First-principles data

| Formula | Symmetry | System | Theory | Remark | Result |
|---|---|---|---|---|---|
| gas-phase dissociative ionization e⁻ + PH2(tBu) → PH2 + tBu⁺ + 2 e⁻ | - | - | r²SCAN-D4//ωB97X-D3(BJ) | not checked against measurements | thermodynamic threshold energy at 0 K 9.19 eV |
| amorphous InGaZnO_x (In/Ga/Zn molar ratio 1/3/2) | - | In atom (bonded to 5 O and 1 H; to 6 O without the defect; 1.89 Å from the defect) at an O vacancy holding one H (charge -1; as H on metal; the missing O was bonded to 1 In, 1 Ga and 2 Zn; nearest metals Zn at 1.4 Å, Ga at 1.6 Å, Zn at 2.3 Å, In at 2.4 Å and Ga at 3.4 Å) | LAK on r²SCAN geometries | such values missed their lab check, which had only other elements; a learned potential made the glass; it may ionize in a larger cell; metals trap two of the electrons, and in HSE06 such forms are almost never as stable as charge +1 | C_Q (e²qQ/h) of ¹¹⁵In -158 MHz |
| α-quartz SiO2 | P3221 | P on Si's site next to Zr on Si's site, charge +1 | DFT (r2SCAN) | such values missed their lab check | defect-induced change in the 1s binding energy of one oxygen atom 3.0 Å from the center of the defect (initial-state model, relative to the perfect crystal) 1.16 eV; defect-induced change in the 1s binding energy of one oxygen atom 3.1 Å from the center of the defect (initial-state model, relative to the perfect crystal) 0.52 eV; defect-induced change in the 2p binding energy of one silicon atom 3.4 Å from the center of the defect (initial-state model, relative to the perfect crystal) 1.36 eV; defect-induced change in the 2p binding energy of one silicon atom 3.6 Å from the center of the defect (initial-state model, relative to the perfect crystal) 0.52 eV; defect-induced change in the 2p binding energy of one silicon atom 3.8 Å from the center of the defect (initial-state model, relative to the perfect crystal) 1.25 eV; defect-induced change in the 2p binding energy of one silicon atom 4.1 Å from the center of the defect (initial-state model, relative to the perfect crystal) 0.45 eV |
| CH3C(C)CH2 adsorbed on Al-terminated γ-TiAl(110) | - | - | rev-vdW-DF2 | - | net QTAIM charge on the adsorbate -2.01 e; ΔΦ upon adsorption (1 adsorbate per 1.37 nm²) -0.29 eV; highest harmonic vibrational frequency of the adsorbate 3045 cm⁻¹ |